Simulation summary

Co⁺ production in the gas phase through e⁻ + CoS → Co⁺ + S + 2e⁻ by PBE0-D3(BJ)//ωB97X-D3(BJ) (remark: not checked against measurements) => thermochemical threshold energy at 0 K 11.21 eV
one iron atom on an unsupported GaSe monolayer with one selenium vacancy on the upper side, adsorption site on approach from below by r²SCAN+rVV10 (remark: this method missed its lab check) => height above the sheet's mid-plane -2.33 Å
amorphous InGaZnO4, O atom (bonded to 2 In, 1 Ga and 1 Zn at 2.02 to 2.16 Å), defect-free, quenched sample 6 by HSE06 on r²SCAN geometries (remark: such values missed their lab check; a learned potential made the glass) => quadrupole coupling C_Q of ¹⁷O -3.26 MHz
monoclinic (P21/c) HfO2 with Ti on 12.5% of the cation sites, clamped to the polar phase's (001) plane at 0% biaxial strain, in its own lowest orientation, one quasi-random Hf28Ti4O64 cell by LDA (remark: not checked against measurements) => shortest edge of the pseudocubic cell 4.937 Å, middle edge of the pseudocubic cell 5.156 Å, longest edge of the pseudocubic cell 5.174 Å